First-principles data

Formula	Space group	System	Functional	Remark	Result
zinc-blende Si0.5Ge0.5	F-43m	Zn-on-Si substitution (Zn_Si), an ordered alloy, charge -1, spin 1/2, about Cs symmetry, nucleus: Si with 4 Ge at 2.40 to 2.41 Å, 6.08 Å from the atom with the most spin	DD-PBE0 on HSE06 geometries	probably depends on the cell's size	net unpaired spin inside the atomic Voronoi polyhedron 0.022 electrons
zinc-blende gallium(III) antimonide	F-43m	Cu interstitial defect (Cu_i), charge state +1, free-carrier scattering neglected, defect concentration 1 × 10²⁰ cm⁻³	r2SCAN + T-matrix and Boltzmann transport	this method missed its lab check on dopants that give free carriers; the defect's scattering is probably a little low	suppression of the phonon thermal conductivity at 300 K 35 %; defect contribution to the thermal resistivity at 300 K 15 m K/kW
In2O3 in the amorphous phase	-	O atom (bonded to 3 In; 1.76 Å from the defect) at interstitial H (charge -1; as a hydroxyl; nearest metals In at 2.4 Å, In at 2.6 Å, In at 2.6 Å, In at 2.9 Å and In at 2.9 Å)	r2SCAN	such values missed their lab check; a learned potential made the glass; it may ionize in a larger cell; metals trap two of the electrons, and in HSE06 such forms are almost never as stable as charge +1; includes a lasting rearrangement of the glass	nuclear quadrupole coupling constant C_Q of ¹⁷O 5.21 MHz; ηQ 0.17
Si(111), with one OH on each top Si atom	-	etch step (*Si)3Si(OH) + HF(g) + HF(g) → (*Si)2SiF(OH) + *SiH + HF(g) (HF breaking the Si-Si back bond, with a second HF as the proton's relay), 1.15 nm² cell	RPBE//r2SCAN+rVV10	not checked against measurements; a better way to the gas may need less	desorption energy E_des of the volatile product 0.20 eV
hafnium monocarbide	Fm-3m	Al diffusion via vacancies, replacing hafnium, with a hafnium-site vacancy as its partner	HSE06 on r2SCAN geometries	not checked against measurements; a lower path may be missing; a hybrid on so coarse a k-mesh is unreliable in a metal; activation energies built on it missed their lab check	activation energy for migration in three dimensions 5.23 eV
C2H2(ads) → CHC(ads) + H(ads) over Si-precovered (14.4 per nm²) Ru/Si-terminated RuSi(110) of the CsCl type	-	surface cell area 0.97 nm²	RPBE//rev-vdW-DF2	not checked against measurements; the surface itself rearranges; an adsorbed state may be short-lived	reaction energy for separately adsorbed reactants and products 0.83 eV
Ga2O3 in the amorphous phase	-	Ga atom (bonded to 4 O; 3.28 Å from the defect) at an O vacancy holding one H (charge -1; as H on metal; the missing O was bonded to 3 Ga; nearest metals Ga at 1.5 Å, Ga at 1.8 Å, Ga at 2.2 Å, Ga at 3.3 Å and Ga at 3.4 Å)	r2SCAN	not checked against measurements; a learned potential made the glass; metals trap two of the electrons; without the cell's charged background, about 0.2 eV higher per unit of positive charge; with the core hole its sign may differ	initial-state contribution to the Ga 1s binding energy shift from the average over Ga atoms in the defect-free film -0.15 eV; initial-state Ga 1s core-level shift (CLS) from the same atom's binding energy in the pristine structure 0.08 eV
bare bixbyite Y2O3(111)	-	reaction YCl3(TMEDA)* + 3 H* (on O) → Y vacancy holding 3 H + YCl3(TMEDA)(g) (TMEDA = tetramethylethylenediamine) at a top Y atom (originally bonded to 5 O), 1.94 nm² cell	HSE06-D3(BJ)//r2SCAN+rVV10	not checked against measurements; a state may be metastable	desorption energy (E_des) of the etch product 6.29 eV
CH3CH2O adsorbed on Mo(110) precovered with 1.1 PhMe per nm²	-	surface cell area 1.75 nm²	RPBE//rev-vdW-DF2	the same calculation in rev-vdW-DF2 missed its lab check on clean surfaces	ΔE_form with CH4, H2O and H2 gases as the energy reference 1.08 eV
Ga-Zn-O in the amorphous phase (Ga:Zn at. ratio 2:1)	-	Ga atom (neighbours O at 1.80, 1.86, 1.86 and 1.98 Å; nearest metal Ga at 2.99 Å; 2.76 Å from the defect) at an O vacancy (charge +2; the missing O was bonded to 2 Ga and 1 Zn; nearest metals Zn at 1.9 Å, Ga at 2.5 Å, Ga at 2.8 Å, Ga at 2.8 Å and Ga at 3.2 Å)	r2SCAN	such values missed their lab check; a learned potential made the glass	⁷¹Ga C_Q 22.2 MHz; ηQ 0.76
amorphous In-Ga-Zn oxide (In:Ga:Zn = 3:2:1)	-	Ga atom (bonded to 4 O; to 5 O without the defect; 2.28 Å from the defect) at an O vacancy (charge +2; the missing O was bonded to 1 In, 1 Ga and 2 Zn; nearest metals Ga at 2.3 Å, Zn at 2.3 Å, Zn at 2.5 Å, In at 2.6 Å and Zn at 3.1 Å)	LAK on r2SCAN geometries	such values missed their lab check; a learned potential made the glass	⁷¹Ga C_Q -19.1 MHz
individual Pt adatom on Ir(111) at +3% (tensile) in-plane biaxial strain	-	-	PBEsol	not checked against measurements	activation energy for adatom hopping along the easiest direction 0.331 eV
In-Ga-O in the amorphous phase (In:Ga at. ratio 1:2)	-	O atom (bonded to 1 In and 2 Ga at 1.88 to 2.21 Å), melt-quench model no. 6, without defects	r2SCAN with semicore states	such values missed their lab check; a learned potential made the glass	nuclear quadrupole coupling constant C_Q of ¹⁷O 6.25 MHz
perovskite BaTiO3 with 1 Bi for Ba and 1 K for Ba in 8 formula units	-	lowest arrangement found, stress-free, space group Cm	r2SCAN+rVV10	not checked against measurements; functionals give different space groups	average Ti–ligand bond length 1.938 Å; shortest Ti bond length 1.800 Å; effective coordination number of Ti 5; max. Ti displacement from ideal site 0.27 Å; max. O displacement from ideal site 0.12 Å
2H-tungsten(IV) selenide	P6_3/mmc	defect pair of a Nb-on-W substitution and a N-on-Se substitution (Nb_W–N_Se), 2H polytype, at the measured lattice, charge -1, Cs symmetry, local vibrational mode: the 2nd highest of 3	r2SCAN	-	harmonic wavenumber shift Δν for ¹⁵N-for-¹⁴N substitution at the defect's nitrogen atom -18.3 cm^-1
C/O co-substituted wurtzite-type Al0.67Sc0.33N with anion fractions x_C = 2.08% and x_O = 2.08%	-	0 GPa, one Al32Sc16CN46O quasirandom supercell, lowest of the unconstrained ferroelectric switching paths found, 48 formula units	r2SCAN+rVV10	not checked against measurements	ferroelectric switching barrier 65.7 meV per formula unit
antipolar Pbca-HfO2 with 6.25% of the host cations replaced by calcium and 3.12% of the oxygen sites left vacant to compensate	-	-2% biaxial strain relative to the polar phase's (111) plane, lowest-energy orientation for this phase, one Hf30Ca2O62 SQS cell	PBEsol	not checked against measurements	energy referenced to the polar Pca21 film -23.8 meV per formula unit
gas-phase metathesis reaction Sb(N(CH3)2)3 + BH3 ⟶ SbH(N(CH3)2)2 + BH2N(CH3)2	-	-	ωB97X-D3(BJ)	-	length of the reacting Sb–N bond in the first reactant 2.01 Å; Sb–N Mayer bond order in the first reactant (reacting bond) 0.89; Hirshfeld atomic charge on antimony in reactant 1 0.45 e; separation between the B and H atoms of the second reactant's reacting bond 1.20 Å; Mayer bond order of the second reactant's reacting boron–hydrogen bond 0.98; q_Hirshfeld(B) in reactant 2 0.18 e
InGaZnO4 in the amorphous phase	-	O atom (bonded to 1 In, 1 Ga and 1 Zn; 2.80 Å from the defect) at an O vacancy with one H 3.5 Å away (charge -1; as H on metal; the missing O was bonded to 3 In and 1 Zn; the metals nearest to the vacant site are Zn at 1.5 Å, Zn at 1.7 Å, Zn at 1.8 Å, Zn at 2.4 Å and Zn at 3.2 Å)	HSE06 on r2SCAN geometries	such values missed their lab check; a learned potential made the glass; metals trap two of the electrons, and in HSE06 such forms are almost never as stable as charge +1; includes a lasting rearrangement of the glass	nuclear quadrupole coupling constant C_Q of ¹⁷O 4.36 MHz
zinc-blende ZnS	F-43m	S on Zn's site, charge +1, Cs but nearly C2v symmetry, local vibrational mode: the 3rd highest of 3, mostly of atoms other than the defect's S, in a phonon gap	r2SCAN	its lab check passed, but had no case like this	harmonic isotope shift for ³²S → ³⁴S at the S atom of the defect -0.6 cm^-1
bare hexagonal La2O3(0001)	-	etch step *OH + *OH → *O + H2O(g) (H2O forming from OH and a neighbouring OH; once the site has reacted with 2 HCl), 1.20 nm² cell	transition-state theory on rev-vdW-DF2//r2SCAN+rVV10	not checked against measurements; other bonds change too; the initial surface may have a lower form; the products lie above the transition state	common logarithm of the barrier-crossing rate coefficient in s⁻¹ at 25 °C -1.4; common logarithm of the barrier-crossing rate coefficient in s⁻¹ at 250 °C 4.7; common logarithm of the barrier-crossing rate coefficient in s⁻¹ at 600 °C 7.8
ferroelectric orthorhombic hafnium dioxide	-	defect pair of a N-on-O substitution and a N-on-O substitution (N_O–N_O), charge +1, spin 1/2, on the O site with 3 Hf at a mean 2.10 Å and the O site with 3 Hf at a mean 2.10 Å, about C1 symmetry, nucleus: N with 1 N at 1.37 Å and 4 Hf at 2.17 to 2.90 Å, part of the defect, 1.37 Å from the atom with the most spin	r2SCAN on HSE06 geometries	the electron may be partly the host's own	net unpaired spin inside the atomic Voronoi polyhedron 0.277 electrons
aqueous cleavage of the Si-Si bond of SiH(OH)-Si on an edge of a ten-atom cage cut from silicon and capped with H, as on a (100) face (a cluster model of silicon) by acid hydrolysis with H3O⁺	-	direct reaction in 1 M etchant without forming an adduct, 3 extra explicit solvent waters	ωB97M-V/C-PCM//B3LYP-D4	this method missed its lab check; probably too high, as the hydronium must stay beside the bond	free energy of the pre-reaction complex with respect to the isolated reactants at 25 °C 34.5 kJ mol⁻¹; free-energy barrier from the infinitely separated reactants to the first TS at 25 °C (Si–O bond formation, Si–Si bond rupture and H transfer) 156.5 kJ mol⁻¹; ΔG(separated reactants → intermediate) at 25 °C, with the bond cleaved and a new substituent on the central atom 150.6 kJ mol⁻¹; ΔGPC relative to isolated reactants (T = 25 °C) -22.5 kJ mol⁻¹
AlN(10-10) with every surface Al capped by one OH and every surface N by one H	-	reaction O-H* + ZnEt2 → O-ZnEt* + C2H6 (first ligand exchange), 0.93 nm² supercell	HSE06-D3(BJ)//r2SCAN+rVV10	r2SCAN+rVV10 missed its lab check on barriers	activation energy Ea measured from the adsorbed state 0.75 eV; transition-state energy relative to the separated reactants -0.22 eV; reverse barrier height measured from the adsorbed product state 1.55 eV; overall ΔE‡ including the desorption step (greatest rise from any state to any that follows it) 0.75 eV
reaction O2* → 2 O* on Ru(10-15) precovered with 2.2 tmm per nm²	-	1.35 nm² cell, tmm: trimethylenemethane	optB88-vdW//rev-vdW-DF2	the same calculation in rev-vdW-DF2 missed its lab check on clean surfaces' barriers; counts from the reactant's rearranged layer; the search may have missed a lower arrangement of the layer; no saddle was found on the path; the clean surface's value is doubtful	difference in the proposed energy profile's maximum, precovered minus clean surface, with the gas phase as energy zero -0.20 eV
AlSb	F-43m	interstitial Si, charge +2	PBEsol (partly with r2SCAN force constants) + T-matrix	not checked against measurements; the defect's scattering is probably a little low; a charged defect's resonance can depend on the cell's size	frequency of the lowest phonon-scattering resonance, sharp or broad, determined from scattering phase shifts 3.2 THz
Co substituting on the Si site at the (211) twin interface in C11b-type WSi2	-	Si substitutional site, 2.5 Å off the boundary plane, 1 solute/0.85 nm²	r2SCAN	not checked against measurements; may not be fully relaxed	solute binding energy relative to a substitutional site in bulk WSi2, negative if bound -0.17 eV
cobalt metal	Fm-3m	unsupported nanowire of diameter 0.87 nm with its axis along [110], made, 14 atoms per unit cell, T = 300 K, transport along the wire axis	r2SCAN on rescaled PBEsol geometries	not checked against measurements; a lower magnetic state may have been missed	Sharvin conductance at a Fermi-level offset of -0.2 eV 10.0 G₀; Sharvin conductance at a Fermi-level offset of -0.1 eV 10.5 G₀; Sharvin conductance at a Fermi-level offset of +0.1 eV 10.2 G₀; Sharvin conductance at a Fermi-level offset of +0.2 eV 10.1 G₀
amorphous In-Ga-Zn oxide (In:Ga:Zn = 4:1:1)	-	In atom (bonded to 5 O; to 6 O without the defect; 2.55 Å from the defect) at an O vacancy with one H 2.6 Å away (charge -1; as H on metal; the missing O was bonded to 3 In and 1 Zn; the metals nearest to the vacant site are Ga at 1.7 Å, In at 1.7 Å, In at 2.5 Å, In at 2.9 Å and Zn at 3.2 Å)	LAK on r2SCAN geometries	such values missed their lab check, which had only other elements; a learned potential made the glass; metals trap two of the electrons, and in HSE06 such forms are almost never as stable as charge +1	indium-115 quadrupolar coupling C_Q 397 MHz
metallic rhodium	Fm-3m	fluorine atoms randomly occupying rhodium lattice sites, defect-to-lattice-site ratio 5.8:100	PBEsol	many defects may have changed form on relaxing	density of states at the Fermi level 1.3 states/(eV atom)
amorphous In-Ga-Zn oxide (In:Ga:Zn = 2:3:1)	-	O atom (neighbours Ga at 1.83 Å (which has 4 O), Ga at 1.92 Å (4 O), In at 2.36 Å (6 O), Zn at 2.42 Å (5 O)), defect-free, quenched sample 7, 1 eV broadening, energy scale calibrated to ZnO's measured peak	r2SCAN with half a core hole	not checked against measurements; a learned potential made the glass	peak absorption cross section at the oxygen K edge (1st peak out of 3) 1.14 Mb; O K-edge XAS peak cross-section (peak 2 of 3) 1.60 Mb; O K-edge XAS peak height (absolute cross section, 3rd of 3 peaks) 0.66 Mb
4H-carborundum	P6_3mc	Ag-on-Si substitution (Ag_Si), 4H polytype, charge +1, spin 1, on the hexagonal site of Si, about C1 symmetry, nucleus: Si with 4 C at 1.86 to 1.89 Å, 1.86 Å from the atom with the most spin	HSE06	the isotropic part lacks core polarization	Fermi-contact hyperfine coupling a for silicon-29 11.5 MHz; axial component b of the ²⁹Si hyperfine tensor (A∥ = a + 2b) 0.14 MHz